Q: What does PBE give for Bi substituting for Te in Cd4Te3Se in P-43m (16.7% Bi)?
A: The calculated gap between filled and empty levels is 0.000 eV.

Task: estimate the PBE+D3 result for Si substituting for Ga (next to 1 Ga and 3 Se) in InGa3TeSe3 in P3m1 (1 in 12).
Answer: calculated gap between filled and empty levels 0.000 eV

Q: What does PBE+D3(BJ) give for a phosphorus atom occupying a tellurium lattice site (site 2 of 3) in Sb$_{2}$TeSe in P3m1 (1/9 substitution) (remark: doubtful)?
A: The calculated gap between filled and empty levels is 0.000 eV.

Task: estimate the LDA result for a hafnium atom occupying a scandium lattice site (site 1 of 3) in AlSc$_{5}$N$_{6}$ in C2/m (1/15 substitution).
Answer: calculated gap between filled and empty levels 0.000 eV

Q: What does PBEsol give for an aluminum atom occupying a germanium lattice site (site 5 of 9) in Ge$_{3}$Si in P3m1 (1/27 substitution)?
A: The calculated gap between filled and empty levels is 0.000 eV.

Task: estimate the PBEsol result for a neutral arsenic vacancy (site 2 of 7) in AlIn$_{6}$As$_{7}$ in P1 (28 atoms/cell).
Answer: calculated gap between filled and empty levels 0.000 eV

Q: What does HSE06 give for an arsenic atom occupying a sulfur lattice site (next to 4 Hg) in ZnHg$_{2}$MgS$_{4}$ in Pmm2 (25% As-doped)?
A: The calculated gap between filled and empty levels is 0.000 eV.

Task: estimate the PBEsol result for PtS-type platinous oxide.
Answer: calculated gap between filled and empty levels 0.000 eV

Q: What does HSE03 give for a neutral lithium vacancy (site 2 of 2) in WMoCuLi$_{2}$O$_{8}$ in P1 (26 atoms/cell)?
A: The calculated gap between filled and empty levels is 1.007 eV, the net spin moment of the cell is 3 μB and the largest spin moment on one atom is 1.003 μB.

Q: What does PBEsol0 give for a cadmium atom occupying a bismuth lattice site (site 2 of 2) in TiBi$_{2}$MgS$_{6}$ in R3 (1/6 substitution)?
A: The calculated gap between filled and empty levels is 0.000 eV.

Task: estimate the PBE+D3(BJ) result for a sulfur atom occupying an arsenic lattice site in Cd$_{2}$AsCl in R3m (with 12.5% sulfur and +2.4% equibiaxial strain parallel to (0001) in the ordered crystal's frame).
Answer: calculated gap between filled and empty levels 0.000 eV

Q: What does PBE give for Sb substituting for Pb (site 1 of 3) in Pb3Sn2S2Se3 in Cm (1 in 9)?
A: The calculated gap between filled and empty levels is 0.000 eV.

Q: What does revPBE give for a bismuth atom occupying a tellurium lattice site (next to 4 Cd) in HgCd$_{2}$Te$_{3}$ in I-4m2 (1/15 substitution)?
A: The calculated gap between filled and empty levels is 0.000 eV.

Task: estimate the PBE0 result for Ge substituting for Ga (site 4 of 4) in Ga2TeSe in P3m1 (1 in 16) (remark: doubtful: the step to a band edge, which was taken from another method's bands, may not hold here).
Answer: calculated gap between filled and empty levels 0.000 eV

Q: What does HSE06 give for a neutral O vacancy (site 3 of 3) in ZnV2O6 in C2 (36-atom cell)?
A: The calculated gap between filled and empty levels is 1.470 eV, the net spin moment of the cell is 2 μB and the largest spin moment on one atom is 0.694 μB.

Q: What does PBEsol give for SnGeTe$_{2}$ in Pm?
A: The calculated gap between filled and empty levels is 0.163 eV.